First-principles data

[r²SCAN] ZrMgSc2N (#123) (remark: metallic, and in good metals electrons carry most of the heat): bulk over shear modulus = 1.34, longitudinal sound speed = 7.38 km/s, transverse sound speed = 4.51 km/s, mean sound speed = 4.98 km/s, Debye temperature = 563 K, minimum lattice thermal conductivity = 1.3 W/(m K)
[r²SCAN+rVV10] TaFeSe4 (#10): formation energy = -0.59 eV per atom
[r²SCAN+rVV10] La3PSe2 (#71): band centre from the Fermi level (filled shells, Se 4p) = -4.29 eV
[r²SCAN] Rh2NbMg (#139): unscreened plasma energy of free electrons = 4.29 eV, least unscreened plasma energy over polarisations = 2.23 eV, lowest plasmon = 10.97 eV, sunlight absorbed by an opaque piece = 42 %, daylight through a 10 nm film = 20 %, width of hyperbolic range = 0.00 eV
[r²SCAN] CrTiSi (#129): largest spin moment within a sphere = 2.51 μB
[r²SCAN] IrRhSi (#216): nearest neighbours (Ir–Si) = 2.42 Å, nearest neighbours (Rh–Si) = 2.42 Å
[HSE] Ca10As6O24S (#147): theoretical band gap = 4.44 eV
[r²SCAN] AcB3H12 (#226): energy above hull = 0.0 meV/atom, cohesive energy = 3.49 eV/atom, density = 2.05 g/cm³, formation energy with spin-orbit coupling = -0.354 eV/atom
[r²SCAN+U] CoZnRb2F6 (#225): volume = 13.9 Å³ per atom
[r²SCAN] Zn2RaO3 (#139): electron density of states mass = 0.23 m_e, effective density of conduction states at 300 K = 2.7e+18 per cm³, distance to the next conduction band = 2.39 eV, hole mass = 1.1 m_e, hole density of states mass = 6.5 m_e, effective density of valence states at 300 K = 4.2e+20 per cm³
[r²SCAN+rVV10] AlAuS2 (#72): hole mass (along c) = 0.15 m_e, hole mass (along b) = 0.64 m_e, hole mass (along a) = 0.76 m_e
[r²SCAN] ErAgS2 (I41md): field gradient Vzz (Ag) = 4.88 ×10²¹ V/m², field gradient's asymmetry (Ag) = 0.49
[r²SCAN] Au4Mg2Sr3 (#12): reflectance (450 nm) = 59 %, reflectance (550 nm) = 68 %, reflectance (633 nm) = 65 %, reflectance (650 nm) = 65 %
[HSE] AlOsFeTa (#216): theoretical band gap = 1.18 eV
[HSE] C7H11NO4 (#4): theoretical band gap = 6.31 eV
[r²SCAN] ZnSiP (#12): mean Bader charge (Zn) = 0.65 e, mean Bader charge (Si) = 0.50 e, mean Bader charge (P) = -1.16 e
[r²SCAN] Al7Cu2Zr3 (#166): electrons per atom (filled shells, Zr 4d) = 3.2, band centre from the Fermi level (filled shells, Zr 4d) = -2.10 eV, electrons per atom (filled shells, Cu 3d) = 9.7, band centre from the Fermi level (filled shells, Cu 3d) = -4.44 eV, electrons per atom (filled shells, Al 3p) = 2.4, band centre from the Fermi level (filled shells, Al 3p) = -4.11 eV
[r²SCAN with spin–orbit coupling] Nb2Tl4O7 (#164): valence spin splitting = 0.00 meV, valence spin splitting coefficient α = 0.00 eV Å, conduction spin splitting = 0.00 meV, conduction spin splitting coefficient α = 0.00 eV Å
[r²SCAN] SrSO3 (P21/m): elastic constant (C11) = 137 GPa, elastic constant (C12) = 49.3 GPa, elastic constant (C13) = 34.4 GPa, elastic constant (C22) = 128 GPa, elastic constant (C23) = 28.8 GPa, elastic constant (C33) = 111 GPa
[r²SCAN+U] Cs2NaMnF6 (I4/mmm): other spins edge below the valence band top = 1.74 eV, other spins edge above the conduction band bottom = 2.15 eV
[r²SCAN+rVV10] K2Sc2Sb2S (I4/mmm): plasma frequency = 1.44 eV, rms Fermi velocity = 3.68 ×10⁵ m/s, resistivity times mean free path = 91.0 ×10⁻¹⁶ Ω m², lowest plasma frequency = 1.29 eV, highest plasma frequency = 1.51 eV, resistivity times mean free path along best axis = 87.2 ×10⁻¹⁶ Ω m²
[r²SCAN+U shifted to the HSE06 gap] RhFe2Ba3O9 (#186): refractive index at 589 nm (across c) = 3.08, refractive index at 589 nm (along c) = 2.72
[r²SCAN+rVV10] Rb4FrBr5 (#71): mean Bader charge (Fr) = 0.83 e, mean Bader charge (Rb) = 0.84 e, mean Bader charge (Br) = -0.84 e
[r²SCAN] GaZr3N (#63): electrons per atom (filled shells, N 2p) = 4.0, band centre from the Fermi level (filled shells, N 2p) = -4.86 eV